r2SCAN meta-GGA gives an O vacancy with added N near the interface of amorphous HfO2 on amorphous InGa3Zn2O8 (1.4 Å into the amorphous InGa3Zn2O8 from interface 1) (remark: one site in one model; the glass itself may hold the carrier; the passivant doesn't stay bonded at the defect; includes a wider rearrangement of the stack; its depth differs with its charge; the same calculation in HSE06 missed its lab check) an Et − Ev (+5/+4), a-InGa3Zn2O8 of 1.37 eV and an Et − Ev (+4/+1), a-InGa3Zn2O8 of 1.65 eV.